r²SCAN predicts that Li3Ga2 in R-3m has a room-temperature resistivity of 12.3 μΩ-cm.